formula & space group & theory & remark & energy of formation [eV per atom] \\
\hline
Cs2MgSi & Cmcm & SOGGA & - & 0.08 \\
Be2Si2SbAs3 & C2 & r2SCAN & - & -0.19 \\
Ti$_{2}$AlO$_{5}$ & Cmcm, #63 & PBEsol & - & -3.03 \\
K$_{2}$SiAsP & Ima2, #46 & LAK & doubtful: it includes the strain energy of another functional's geometry & -0.57 \\